Simulation summary

According to r²SCAN, AgCu₃F₉(0 1 0) (P2₁/m, monoclinic) (terminated by 3 F, with 3 Cu beneath) has a vacuum work function of 6.97 eV.
According to r²SCAN, the (010) surface of SrIn4 (C2/m) (ending in SrIn4 over SrIn4) has a vacuum work function of 3.67 eV.